Computed values

Formula	Symmetry	Case	Theory	Shortest Nb-Al distance (among the unstrained crystal's neighbours, at the highest stress) [Å]	Longest Nb-Al distance (among the unstrained crystal's neighbours, at the highest stress) [Å]	Shortest Al-Al distance (among the unstrained crystal's neighbours, at the highest stress) [Å]	Longest Al-Al distance (among the unstrained crystal's neighbours, at the highest stress) [Å]
NbAl3	I4/mmm	D022 structure, in tension along [110], other stresses relaxed	r2SCAN meta-GGA	2.68	3.25	2.68	3.25